Calculated properties

Crystal  Space group  Case  Functional  Remark  Result
beta-Si₃N₄  -  O-for-N substitution paired with O at an interstitial site, 3-fold Si-coordinated N site, mean distance 1.73 Å, total magnetic moment 1 μB for q = 0 and 0 μB for q = -1  HSE06 + one-dimensional multiphonon theory  from an extrapolated curve; near or past the s-wave limit, so it only shows fast capture; such values missed their lab check badly, and real capture can be far faster  hole trapping cross-section at 300 K, direct multiphonon mechanism, trap charge -1 before capture 2.5e-13 cm²; hole trapping cross-section at 150 K, direct multiphonon mechanism, trap charge -1 before capture 5.5e-13 cm²; hole trapping cross-section at 450 K, direct multiphonon mechanism, trap charge -1 before capture 1.5e-13 cm²; direct multiphonon hole capture coefficient at 300 K for the defect in charge state -1 2.9e-06 cm³/s; activation energy of the hole capture cross section near 300 K for charge state -1 -0.03 eV
a-In-Zn-O (cation ratio In:Zn = 1:5)  -  O atom (neighbours Zn at 1.90 Å (which has 4 O), Zn at 1.92 Å (4 O), Zn at 1.96 Å (4 O), In at 2.22 Å (5 O)), undefected host, quenched structure no. 1, broadening width 1 eV, energies corrected to reproduce the experimental peak in ZnO  r2SCAN with a full core hole  such values missed their lab check; a learned potential made the glass  O K-edge absorption threshold (taken at a cross-section of 0.25 Mb) 532.37 eV; center of gravity of the O K-edge absorption from 528 to 548 eV 538.61 eV; O K-edge XAS peak position (only peak) 534.3 eV
4H-SiC (P63mc) with Ti on 2.78% of the C sites (1.3×10²¹ cm⁻³)  -  periodic array of neutral dopants, site beside 4 Si (quasi-cubic), at the undoped r2SCAN lattice, site symmetry m, no spin-orbit coupling  TASK on r2SCAN geometries  not checked against measurements  VBM energy of the doped crystal relative to the pristine VBM, after alignment at the host cores -0.152 eV; fraction of spectral weight preserved at the valence band edge 83 %; VBM weight on Ti 1.9 %
LaAlO₃ (amorphous)  -  reaction Al-O + NH3 → Al-NH2 + H-O of one molecule with one Al-O bond, for cleavage of an individual 1.78 Å Al–O bond chosen for a low-lying transition state, target Al bearing 4 O, departing O shared by 2 Al and 2 La at 99°, 109° and 136° to that bond  r2SCAN+rVV10  not checked against measurements; a learned potential made the glass; other bonds change too; the search is unsure in glasses with a metal; includes a lasting rearrangement of the glass  energy of the pre-reaction complex relative to the gas-phase molecule and the bare glass 0.15 eV
uncovered (111) face of copper  -  N atom (in a molecule with no bond to the surface; bonded to 3 C) of intact adsorbed NEt3, adsorbate coverage of 1.14 per nm²  r2SCAN ΔSCF on r2SCAN+rVV10 geometries  its lab check passed, but had no case like this; a charge-transfer final state, so the main line may lie higher  N 1s binding energy (referenced to the Fermi level, calibrated to one measured line) 398.91 eV
amorphous HfO₂ loaded with 0.8 nm⁻² HBr, starting from the bare surface  -  recoil ejection of OH from the surface, center-of-mass impulse on OH along the outward normal, with its O atom 1.17 Å below the highest atom and 2 O-Hf bonds to the substrate, cell area 1.19 nm², T = 0 K  r2SCAN molecular dynamics  not checked against measurements; a weaker kick sends it skimming sideways, and might free it in the end; a learned potential made the glass; the threshold for a recoil of one of its atoms alone could be quite different  minimum recoil kinetic energy needed to escape the surface 8.34 eV; ratio of threshold recoil energy to frozen-atom removal energy 1.28
aqueous peracetic acid oxidation of Si–H in Si(SiH₃)(OH)₂-H with HF present, a cluster model of Si  -  stepwise oxidation mechanism, with 3 additional explicit waters, etchant as a preformed complex at 1 M  PBE0-D3(BJ)/SMD//B3LYP-D4  this method missed its lab check; the change with temperature is unreliable  log10 of the per-bond transition state theory rate in s⁻¹ at 80 °C with 1 M preformed etchant complex -0.8
tetragonal PbTiO3  P4mm  Rh on Pb's site  r2SCAN with HSE06 band edges  a charge may not be stable  E_ZPL (electron capture, initial charge 0) 1.84 eV; relaxation energy for electron capture in charge state 0 0.57 eV; average phonon energy ⟨ħω⟩ for electron trapping at a defect of charge 0 48 meV; lower bound to the Huang-Rhys S factor for electron capture at a centre in charge state 0 11.8; classical barrier for nonradiative electron capture in the 0 charge state 0.71 eV; 300 K emission peak width (FWHM) for capture of a CBM electron by the 0 charge state 0.46 eV
interstitial Rh in amorphous SiBCN containing 8% H  -  charge state -1, EF at midgap, averaged over the lowest-energy site of each cell  PBEsol on r2SCAN geometries  not checked against measurements; the glass is a bond-switching model; the guest binds to a flaw of the glass in some cells; the glass settled further in some cells  dissolution energy relative to bulk Rh 0.29 eV; solution energy relative to a free rhodium atom -6.38 eV
normal-density SiO₂ continuous random network generated by bond switching  -  reaction Si-O + HCl → Si-Cl + H-O of one molecule with one Si-O bond, at one typical 1.62 Å bond of the attacked SiO4 unit, leaving O shared by 2 Si with a bond angle of 127°, product-state values  r2SCAN+rVV10  the glass is a bond-switching model  net atomic charge on the attacked Si (Bader) 3.20 e; Bader charge q(O) of the leaving atom -1.45 e; q_Bader(Cl of the molecule) -0.77 e; Bader charge on the transferred H atom 0.65 e
CdF₂ (111)  -  reaction Cd* + F* + SiI4(g) → CdI* + SiFI3(g) at a top Cd atom (originally bonded to 7 F), 1.50 nm^2 surface supercell  ωB97M-V//r2SCAN+rVV10  not checked against measurements  ΔE of ligand uptake -1.77 eV
the reaction Ru(hfac)2(CO)2(g) + 8 chd(g) → Ru(s) + 9 C6H6(g) + 6 CO(g) + 12 HF(g)  -  chd: 1,3-cyclohexadiene, hfac: hexafluoroacetylacetonate  rev-vdW-DF2  this method missed its lab check, putting depositions too far uphill  electronic contribution to the reaction energy -1.73 eV; Gibbs free energy of reaction at 200 °C and 1 bar partial pressure of each gas -15.41 eV; Gibbs free energy of reaction at 300 °C and 1 bar partial pressure of each gas -18.02 eV; Gibbs free energy of reaction at 400 °C and 1 bar partial pressure of each gas -20.64 eV